Simulation summary

Compound, Symmetry, Case, Theory, Remark, Result
4H-silicon carbide, -, "defect pair of Si-site Ga and Si-site Be (GaSi–BeSi), ground-state structure at each charge state q", DFT-HSE06, the spin is unsure; the pair may not be bound; it may have changed its form; not checked against measurements, "CTL (-1/-2) referenced to the valence band edge, -2% in-plane biaxial strain on (001) 1.041 eV"
beta-gallium(III) oxide, No. 12, "defect pair of an interstitial Li atom and Ga-site Zn (Li_i–Zn_Ga), ground-state structure at each charge state q", DFT-HSE06, the supercell may bias an open shell's anisotropy; a charge isn't stable at this strain; not checked against measurements, "CTL (+2/+1) referenced to the valence band edge, -2% in-plane biaxial strain on (001) 0.512 eV"
monoclinic zirconium dioxide, -, "defect pair of Zr-site Sc and O-site Cl (ScZr–ClO), ground-state structure at each charge state q", DFT-HSE06, its two charges lie on unlike sites or axes; it may have changed its form; not checked against measurements, "CTL (+2/0) referenced to the valence band edge, -2% in-plane biaxial strain on (001) 0.957 eV"